DFT results

We ran DFT (r2SCAN) on an In atom (neighbours O at 2.11, 2.11, 2.12 and 2.13 Å; H at 1.89 Å; nearest metal Zn at 3.09 Å; 1.89 Å from the defect) at an O vacancy holding one H (charge 0; as H on metal; the missing O was bonded to 2 In and 1 Ga; nearest metals Ga at 1.7 Å, In at 1.9 Å, Ga at 3.3 Å, In at 3.4 Å and Zn at 3.7 Å) in underdense amorphous InGaZnO4 of density 4.75 g/cm³ (remark: a learned potential made the glass; this form is never the stable one in HSE06) and found that its spin-up minus spin-down s-electron count in the atomic PAW sphere is 0.004 electrons, its p-orbital spin population in the atom's PAW sphere is 0.003 electrons and its d component of the site-projected spin magnetisation (PAW sphere) is 0.001 electrons.